## aluminum nitride [P6_3mc, hexagonal], decohesion between adjacent (01-12) planes, wurtzite structure, a corrugated cut whose sides interlock by 0.61 Å, with N outermost on both sides
r2SCAN meta-GGA results
remark: not checked against measurements; this cut was chosen for its relaxed work, and a flat one may break fewer bonds
theoretical cohesive strength for rigid-block separation: 61.3 GPa
opening δ at σ_max: 0.66 angstrom